Simulation summary

| formula | case | theory | remark | result |
|---|---|---|---|---|
| clean Si(001)-2×1, strained by −3.0% in its plane | reaction SiHCl3(g) → SiHCl2* + Cl* (dissociative adsorption; the two halves go to the two atoms of one dimer) at whichever two nearby dimer atoms give the lowest path (bare Si and bare Si), 2.22 nm² cell | transition-state theory on rev-vdW-DF2//r2SCAN+rVV10 | r2SCAN+rVV10 missed its lab check on barriers | log10[k(800 °C)/s⁻¹], starting from the adsorbed state 10.8; log10[k(1000 °C)/s⁻¹], starting from the adsorbed state 11.0 |
| clean Si(001) 2×1 | reaction AsH2C(CH3)3(g) → AsHC(CH3)3* + H* (dissociative adsorption; AsHC(CH3)3 goes to the Si atom and H to the Ge atom) at neighbouring atoms of two dimers in one row (bare Si and bare Ge), slab model with a 2.36 nm² lateral cell | transition-state theory on RPBE//r2SCAN+rVV10 | r2SCAN+rVV10 missed its lab check on barriers; a state with two lone dangling bonds may have a lower, spin-polarized form | log10[k(400 °C)/s⁻¹], starting from the adsorbed state 10.1; log10[k(600 °C)/s⁻¹], starting from the adsorbed state 10.7; log10[k(800 °C)/s⁻¹], starting from the adsorbed state 11.1; log10[k(1000 °C)/s⁻¹], starting from the adsorbed state 11.4 |
| α-cristobalite SiO2(101) slab with 4.9 single Si–OH groups per square nanometer of surface | reaction O-GaMe2* + NH2 → O-GaMe(CH2)* + NH3 (hydrogen abstraction by a radical; following O-H* + GaMe3 → O-GaMe2* + CH4; the grafted Ga is bonded to one O and one OH of the surface), simulation box cross-sectional area: 1.63 nm2 | transition-state theory on rev-vdW-DF2//r2SCAN+rVV10 | not checked against measurements; a lower path may exist; depends by tenths of an eV on whether the radical is hydrogen-bonded; depends on whether the radical takes a hydrogen bond | base-10 log of the elementary-step rate constant, in s⁻¹, from the adsorbed initial state at 300 °C 8.9; base-10 log of the elementary-step rate constant, in s⁻¹, from the adsorbed initial state at 400 °C 9.4 |